{"formula": "ThCaF6", "sg": "No. 225", "xc": "GGA-PBEsol", "isotropic shear modulus μ (Hill approximation) [GPa]": 20.35, "Hill Young's modulus E_H [GPa]": 54.24, "C11 [GPa]": 141.7, "C12 [GPa]": 10.20, "C44 [GPa]": 6.67}
{"formula": "CsRbNa2Ti2O6", "sg": "Amm2", "xc": "GGA-PBEsol", "CBM effective mass [mₑ]": 1.53}
{"formula": "ZnAuSr2", "sg": "No. 38", "xc": "DFT-LDA", "remark": "doubtful: it includes the strain energy of another functional's geometry", "E_f [eV/atom]": -0.47}
{"formula": "AlB4P3As2", "sg": "No. 160", "case": "external pressure of 1.5 GPa", "xc": "r²SCAN", "remark": "without LO-TO splitting", "highest optical phonon frequency at Γ [cm⁻¹]": 777}
{"formula": "rutile SnO2", "sg": "P42/mnm", "case": "+3.6% uniaxial strain along [001], other dimensions held", "xc": "GGA-PBEsol", "E(ε) − E(0) [meV atom⁻¹]": 17.97, "σ (uniaxial, tension positive) [GPa]": 12.79}
{"formula": "Lu2C3N6", "sg": "No. 167", "xc": "r²SCAN", "E_f [eV/atom]": -0.95}
{"formula": "Al2In2P3As", "sg": "No. 115", "xc": "HSE", "calculated E_g [eV]": 1.89}
{"formula": "Fe3Cd2Si", "sg": "No. 166", "case": "under biaxial strain of +0.8% in the (0001) plane", "xc": "DFT-LDA", "mean atomic volume [Å3/atom]": 13.4}
{"formula": "CuZnP", "sg": "No. 189", "xc": "PET-OMAD-S (machine-learned potential)", "C11 [GPa]": 177.4, "C12 [GPa]": 96.66, "C13 [GPa]": 82.45, "C33 [GPa]": 164.4, "C44 [GPa]": -15.88}
{"formula": "Al7Nb", "sg": "No. 10", "xc": "DFT-LDA", "mean atomic volume [Å3/atom]": 15.8}
{"formula": "PtRu3Mo2W2", "sg": "No. 35", "xc": "GGA-PBEsol", "mean atomic volume [Å3/atom]": 14.6}
{"formula": "MgLa2GeO6", "sg": "R-3", "xc": "GGA-PBEsol", "lowest zone-center optical phonon frequency (negative if imaginary) [cm⁻¹]": 23.30, "one-third of the trace of the high-frequency dielectric tensor": 4.779, "direction-averaged n(0)": 2.186}